Calculated properties

Q: What does WC give for BaPdCuAl (R3m)?
A: The electronic DOS in a window of about ±0.2 eV centered on the Fermi energy is 0.592 states/eV per atom and the ⟨v_F⟩ is 4.975 10⁵ m/s.

Task: estimate the DFT-r2SCAN result for RhMo₂Ti₃ (P4/mmm).
Answer: average volume per atom 15.3 Å^3/atom

Q: What does DFT-PBEsol give for InSc₃N₄ (P4/mmm)?
A: The average volume per atom is 11.5 Å^3/atom.

Task: estimate the DSH result for CdMgO₂ (Pmmn).
Answer: theoretical minimum direct band gap 3.830 eV

Task: estimate the optB88-vdW result for Hf₂Ge (I4/mcm).
Answer: electronic DOS in a window of about ±0.2 eV centered on the Fermi energy 0.356 states/eV per atom

Task: estimate the DFT-PBEsol result for monocalcium gallate (Cmcm).
Answer: polycrystalline transverse sound velocity 4.030 km/s and Debye temperature from elastic constants 613.5 K

Task: estimate the DFT-PBEsol result for ZnRh₂Ba₂ (R3̄m) (remark: doubtful: the cell's symmetry or starting geometry may have kept it from a lower structure).
Answer: average volume per atom 32.2 Å^3/atom

Q: What does rVV10 give for VSTe (P3m1) (remark: without LO-TO splitting)?
A: The maximum zone-center phonon frequency (no LO-TO splitting) is 301 cm^-1.